Simulation summary

## SiN2 (space group Pa-3, #205), Cu_Si defect, 1 in every 8 substituted
BLYP results
total spin moment per cell: 1 μ_B
highest spin moment of any atom: 0.376 μ_B

## monoclinic gadolinium oxide (space group C2/m, #12), Lu_Gd defect (site 1 of 3), 1 in every 12 substituted
r2SCAN results
total spin moment per cell: 77 μ_B
highest spin moment of any atom: 6.754 μ_B

## BaGa4O7 (space group Pmn2_1, #31), Zn_Ga defect (site 2 of 2), 1 in every 16 substituted
r²SCAN+rVV10 results
total spin moment per cell: 1 μ_B
highest spin moment of any atom: 0.301 μ_B

## Y3Sc2InN6 (space group P2/m), C substituting for N (next to 2 Sc and 4 Y), 1 in 12
PBEsol results
remark: doubtful
total spin moment per cell: 0.115 μ_B
highest spin moment of any atom: 0.047 μ_B

## YNi12 (space group I4/mmm), neutral O interstitial, 26-atom cell
r2SCAN results
remark: doubtful
total spin moment per cell: 14.8 μ_B

## HfSn2GeO8 (space group P-4m2), N substituting for O (next to 1 Hf and 2 Sn), 1 in 16
LDA results
total spin moment per cell: 0.993 μ_B
highest spin moment of any atom: 0.291 μ_B

## β-mercury tetraborate, V_Hg⁰ defect, simulation box of 48 atoms
PBEsol results
total spin moment per cell: 2 μ_B
highest spin moment of any atom: 0.266 μ_B

## Sr2TiPtO6 (space group I4/m, #87), Ga_Pt defect, 1 in every 4 substituted
r2SCAN results
remark: doubtful: the moment doesn't fit the electron count, so bands are partly filled on this k-mesh
total spin moment per cell: 0.556 μ_B
highest spin moment of any atom: 0.114 μ_B

## NaLiSn2Br6 (space group R3), Bi substituting for Sn (site 1 of 2), 1 in 6
r2SCAN results
total spin moment per cell: 1 μ_B
highest spin moment of any atom: 0.414 μ_B

## BaCu3O4 (space group Cmmm, #65), W_Cu defect (site 1 of 2), 1 in every 12 substituted
AM05 results
remark: doubtful: the moment doesn't fit the electron count, so bands are partly filled on this k-mesh
total spin moment per cell: 1.827 μ_B
highest spin moment of any atom: 0.221 μ_B

## Sn5Ge7 (space group P3m1), neutral Ge vacancy (site 2 of 7), 36-atom cell
r2SCAN results
remark: doubtful
total spin moment per cell: 0.222 μ_B
highest spin moment of any atom: 0.027 μ_B

## cubic perovskite strontium ferrate(IV), Zr_Sr defect, 1 in every 7 substituted
HSE06 results
total spin moment per cell: 30 μ_B
highest spin moment of any atom: 3.836 μ_B

## kyanite (Al2SiO5) (space group P-1), Fe substituting for Si (site 2 of 2), 1 in 4
PBEsol results
total spin moment per cell: 4 μ_B
highest spin moment of any atom: 3.069 μ_B

## Ca2Nb2O7 (space group C2/m), Na substituting for Ca, 1 in 6
PBEsol results
total spin moment per cell: 0.998 μ_B
highest spin moment of any atom: 0.107 μ_B

## Li2MoOF5 (space group Cm, #8), F_i⁰ defect, simulation box of 27 atoms
PBEsol results
total spin moment per cell: 2 μ_B
highest spin moment of any atom: 0.503 μ_B

## GeGa2O4 (space group Ama2, #40), N_O defect (site 1 of 3), 1 in every 24 substituted
PBEsol results
total spin moment per cell: 1 μ_B
highest spin moment of any atom: 0.305 μ_B